Calculated properties

Calculations on VWFe2 [P4/mmm, no. 123] with PET-OMat-S (machine-learned potential) yield a formation enthalpy of -0.02 eV per atom.